DFT results

Calculations on an O atom (bonded to 3 In and 1 Zn; 2.98 Å from the defect) at interstitial H (charge -1; as H on metal; nearest metals In at 1.9 Å, In at 2.0 Å, Zn at 3.3 Å, Zn at 3.3 Å and Ga at 3.3 Å) in amorphous InGaZnO₄ with r2SCAN meta-GGA (remark: not checked against measurements; a learned potential made the glass; usually not the lowest form at this charge; without the cell's charged background, about 0.2 eV higher per unit of positive charge; with the core hole its sign may differ) yield an initial-state O 1s core-level binding energy shift relative to the O average in the defect-free film of -0.17 eV and an initial-state O 1s core-level binding energy shift relative to the same atom in the defect-free structure of -0.09 eV.